Calculated properties

compound, symmetry, case, method, remark, result
NiAl, Pm-3m, Ga on Al's site, DFT-PBEsol, not checked against measurements, "ΔEf relative to the most stable Ga site (Ni-rich limit set by E_f = 0 for a native defect) 0.00 eV; ΔEf relative to the most stable Ga site (Al-rich limit set by E_f = 0 for a native defect) 0.00 eV; formation energy relative to the most stable Ga site, at the midpoint of the chemical potential range 0.00 eV"
CoSi2, Fm-3m, Ga on the Si site, DFT-PBEsol, not checked against measurements, "ΔEf relative to the most stable Ga site (Co-rich limit set by E_f = 0 for a native defect) 0.00 eV; ΔEf relative to the most stable Ga site (Si-rich limit set by E_f = 0 for a native defect) 0.35 eV; formation energy relative to the most stable Ga site, at the midpoint of the chemical potential range 0.00 eV"